Calculated properties

Calculations on rhombohedral Mn3CeRa4O12 (space group R-3m) with r²SCAN+U yield a m$_e$* (DOS) of 41 mₑ, an effective conduction band density of states (300 K) of 6.5e+21 per cm³, a separation between the lowest conduction band and the next one of the same spin of 0.00 eV, an effective mass of holes of 4.6 mₑ, a hole DOS effective mass of 3.0 mₑ and a valence-band effective DOS at 300 K of 1.3e+20 per cm³.
With r2SCAN, we obtain for hexagonal LiErSn (space group P6$_3$mc, #186) a L* (CIELAB colour) of 76, a CIELAB a* of 1, a CIELAB b* of 11 and a CIELAB chroma of 11.
With r²SCAN+rVV10, we obtain for trigonal TlCaPuBr$_6$ (space group P-31c, #163) a μ_Pu of 4.80 Bohr magnetons.
With r2SCAN, we obtain for trigonal K$_3$InV$_2$O$_8$ (space group P-3m1, #164) a hole eff. mass (ab plane) of 3.0 mₑ and a hole mass parallel to the c-axis of 3.6 mₑ.
Calculations on orthorhombic Mg$_2$Co$_2$Al (space group Immm, #71) with r2SCAN yield an average Bader volume of Mg of 6.2 Å³, an average Bader volume of Co of 26.2 Å³ and an average Bader volume of Al of 12.3 Å³.
Calculations on orthorhombic Na$_2$CdRhF$_8$ (space group Cmmm, #65) with HSE06 yield a computed minimum direct band gap of 2.28 eV.
With r²SCAN+rVV10, we obtain for monoclinic CaIn$_3$Bi$_2$ (space group C2/c, #15) a Ca 3d partial density of states at the Fermi level per eV per Ca atom of 0.22, an In 5s partial density of states at the Fermi level per eV per In atom of 0.088, an In 5p partial density of states at the Fermi level per eV per In atom of 0.23, a Bi 6s partial density of states at the Fermi level per eV per Bi atom of 0.039 and a Bi 6p partial density of states at the Fermi level per eV per Bi atom of 0.30.
With r²SCAN+rVV10, we obtain for monoclinic Rb$_6$AtCl$_5$ (space group C2/m, #12) a Rb–Cl nearest-neighbor distance of 3.16 Å and a Rb–At nearest-neighbor distance of 3.56 Å.
With r²SCAN+U, we obtain for triclinic Cs$_2$Cu$_3$FeF$_{12}$ (space group P1, #1) a maximum spin moment within an atomic sphere of 4.04 Bohr magnetons.
With r2SCAN, we obtain for monoclinic CuTh$_2$(PO$_4$)$_3$ (space group C2/c, #15) a computed lowest direct bandgap including spin-orbit interaction of 3.37 eV.
With r2SCAN, we obtain for monoclinic Sr$_2$AlSi (space group P2$_1$/m, #11) a DOS at E$_F$ of 0.55 per eV per atom.
Calculations on RbBa(NH2)3 (space group C2/c) with r2SCAN yield an elastic stiffness constant C$_{44}$ of 7.0 GPa, an elastic stiffness constant C$_{55}$ of 11.8 GPa, an elastic stiffness constant C$_{66}$ of 9.6 GPa, an elastic stiffness constant C$_{15}$ of -2.6 GPa, an elastic stiffness constant C$_{25}$ of -1.2 GPa and an elastic stiffness constant C$_{35}$ of -2.1 GPa.
Calculations on monoclinic PdAgZn$_3$ (space group P2$_1$/m, #11) with r2SCAN yield an average volume per atom of 14.5 Å3/atom.
With r²SCAN+U, we obtain for monoclinic trititanium pentoxide (space group C2/m, #12) a Bader partial charge averaged over Ti sites of 2.15 e and a Bader partial charge averaged over O sites of -1.29 e.
Calculations on orthorhombic KZnAlF$_6$ (space group Pnma, #62) with r2SCAN yield a Bader partial charge averaged over K sites of 0.92 e, a Bader partial charge averaged over Zn sites of 1.53 e, a Bader partial charge averaged over Al sites of 2.64 e and a Bader partial charge averaged over F sites of -0.85 e.
Calculations on trigonal K$_3$MgNp$_2$O$_9$ (space group P-3m1, #164) with r2SCAN yield an average volume per atom of 14.3 Å3/atom.
With r²SCAN shifted to the HSE06 gap + spin-orbit coupling, we obtain for orthorhombic Na$_3$BaCa$_2$BiSb$_2$ (space group Amm2, #38) a RI at 589 nm (along a) of 3.64, a refractive index along the b axis at 589 nm of 3.99 and a refractive index for 589 nm light polarised parallel to the c-axis of 4.25.
Calculations on monoclinic RbTl$_3$U$_2$S$_6$ (space group C2/m, #12) with r²SCAN+rVV10 yield an electron effective mass along b of 15 mₑ.
Calculations on orthorhombic Na$_5$TiCl$_8$ (space group Cmmm, #65) with r²SCAN+U+rVV10 yield a total magnetic moment per atom of 0.07 μ_B/atom.
Calculations on orthorhombic ScZrPd$_2$ (space group Cmcm, #63) with r2SCAN yield a formation energy per atom of -0.77 eV atom⁻¹.
Calculations on orthorhombic Eu$_2$AgSi$_3$ (space group Fddd, #70) with r2SCAN yield an elastic stiffness constant C$_{44}$ of 41.6 GPa, an elastic stiffness constant C$_{55}$ of 43.2 GPa and an elastic stiffness constant C$_{66}$ of 62.3 GPa.
Calculations on monoclinic CdSbI (space group P2$_1$/m, #11) with r²SCAN+rVV10 yield a shear elastic modulus of 9.3 GPa, a Young's modulus of 22.7 GPa, a Poisson's ratio of 0.22, a ρ$_{calc}$ of 5.28 g/cc, a bulk modulus (K) of 10.8 GPa and a universal anisotropy of 2.7.
With r2SCAN, we obtain for rhombohedral LaRu$_2$PdGa$_4$ (space group R-3m, #166) an ε$_1$ at 633 nm of -1.6 and an imaginary part of the relative permittivity at 633 nm of 15.
Calculations on orthorhombic CaIrZnIn (space group Cmc2$_1$, #36) with r2SCAN yield a number of electrons in occupied 5d states per Ir atom of 8.5, an Ir 5d-band center vs. E$_F$ (occupied states) of -2.18 eV, a number of electrons in occupied 3d states per Zn atom of 10, a Zn 3d-band center vs. E$_F$ (occupied states) of -7.13 eV, a number of electrons in occupied 5s states per In atom of 1.5 and an In 5s-band center vs. E$_F$ (occupied states) of -5.86 eV.